Simulation summary

monoclinic Ba$_{2}$SnF$_{8}$ (110) (C2/m), outermost layer F, subsurface Ba, from the bulk band edges
functional: r²SCAN
electron affinity: 2.02 eV

tetragonal Ba$_{2}$HfTe$_{2}$S$_{2}$ (001) (I4/mmm), outermost layer Te, subsurface Ba, from the bulk band edges
functional: HSE
electron affinity: 4.28 eV

AgRuO3 (R-3), (01-12) surface, ending in O over Ru, from the bulk band edges
functional: HSE
electron affinity: 4.95 eV

triclinic RbTiBr$_{3}$ (001) (P-1), outermost layer RbBr, subsurface 2 Br, from the bulk band edges
functional: r2SCAN+U+rVV10
electron affinity: 2.00 eV

triclinic Au$_{2}$Sb$_{3}$Xe$_{2}$F$_{19}$ (01-1) (P-1), outermost layer a half layer of F, subsurface F, a half layer of F and Sb, from the bulk band edges
functional: HSE
electron affinity: 7.70 eV

tetragonal CaZnSbF (101) (P4/nmm), outermost layer Sb, subsurface ZnF, from the bulk band edges
functional: HSE
electron affinity: 3.65 eV

triclinic Mn$_{3}$Sb$_{4}$(N$_{2}$H$_{4}$)$_{2}$(OH)$_{2}$S$_{8}$ (010) (P-1), outermost layer Mn, subsurface HS, from the bulk band edges
functional: r2SCAN+rVV10
electron affinity: 3.85 eV

monoclinic C$_{9}$H$_{6}$CoN$_{6}$O$_{2}$ (40-1) (C2/m), outermost layer N (out of C$_{2}$H$_{4}$N), subsurface 3 N (out of C$_{2}$N$_{3}$), 2 C (out of C$_{2}$N$_{3}$), H$_{2}$N, N, 2 O, C, C$_{2}$H$_{4}$ (out of C$_{2}$H$_{4}$N) and 2 C, from the bulk band edges
functional: HSE
electron affinity: 3.60 eV

tetragonal AgCuHgSiS$_{4}$ (112) (I-4), outermost layer S, subsurface 2 S, from the bulk band edges
functional: r²SCAN
electron affinity: 5.10 eV

cubic ZnBe$_{3}$Te$_{4}$ (110) (P-43m), outermost layer ZnBeTe$_{2}$, subsurface Be$_{2}$Te$_{2}$, from the bulk band edges
functional: HSE
electron affinity: 2.88 eV

trigonal rubidium hexafluorozirconate (0001) (P-3m1), outermost layer Rb, subsurface 3 F, from the bulk band edges
functional: r²SCAN
electron affinity: 0.91 eV

orthorhombic aluminum titanate (010) (Cmc2$_{1}$), outermost layer O, subsurface O and Ti, from the bulk band edges
functional: r²SCAN
electron affinity: 4.89 eV

monoclinic barium selenite (10-1) (P2$_{1}$/m), outermost layer Se, subsurface 2 O, from the bulk band edges
functional: r²SCAN
electron affinity: 1.69 eV

monoclinic Cu$_{3}$POSe$_{3}$ (010) (Cm), outermost layer CuPOSe, subsurface Cu, from the bulk band edges
functional: HSE
electron affinity: 4.40 eV

Nowotny–Juza lithium zinc nitride (311), outermost layer a half layer of Li, subsurface N, from the bulk band edges
functional: HSE
electron affinity: 1.66 eV

monoclinic CsCO$_{2}$N$_{6}$ (010) (P2$_{1}$/c), outermost layer O, subsurface CsN, from the bulk band edges
functional: r²SCAN
electron affinity: 2.97 eV

rhombohedral Ba$_{2}$NCl (10-11) (R-3m), outermost layer a half layer of Cl, subsurface Ba, from the bulk band edges
functional: HSE
electron affinity: 1.04 eV

monoclinic wolframite-type copper tungstate (110), outermost layer O, subsurface O, from the bulk band edges
functional: HSE
electron affinity: 5.75 eV

orthorhombic ordered MgSe$_{0.8}$S$_{0.2}$ (001) (Immm), outermost layer a half layer of MgSe, subsurface MgSe, from the bulk band edges
functional: r²SCAN
electron affinity: 2.87 eV

Ni2SiO4 (Fd-3m), (111) surface, ending in half a plane of Ni over 4 O, from the bulk band edges
functional: HSE
electron affinity: 0.25 eV

CsK2Sc(PO4)2 (P-3m1), (10-10) surface, ending in K (out of KPO) over O, PO (out of KPO) and 2 O, from the bulk band edges
functional: r²SCAN
electron affinity: 0.24 eV

monoclinic zinc azide (011) (P2$_{1}$/c), outermost layer N (out of 3 N), subsurface N, N, 2 N (out of 3 N) and N, from the bulk band edges
functional: r2SCAN+rVV10
electron affinity: 3.55 eV

monoclinic CsC$_{2}$O$_{2}$ (111) (C2/m), outermost layer O, subsurface C, from the bulk band edges
functional: r²SCAN
electron affinity: 1.46 eV

tetragonal Sr$_{2}$MnSi$_{2}$O$_{7}$ (110) (P-42$_{1}$m), outermost layer SiO, subsurface 2 O, from the bulk band edges
functional: r2SCAN+U
electron affinity: 1.67 eV